Calculated properties

We ran GGA-PBEsol on grain boundary diffusion of Au along the Σ5 (310)[001] symmetric tilt grain boundary in fcc Cu (remark: the same calculation in r2SCAN missed its lab check) and found that its migration energy of the Au–vacancy pair on Cu sites along [001] is 1.01 eV, its migration energy of the Au–vacancy pair on Cu sites along [1-30] is 1.22 eV, its Au interstitial(cy) migration barrier along [001] is 1.20 eV and its Au interstitial(cy) migration barrier along [1-30] is 1.35 eV.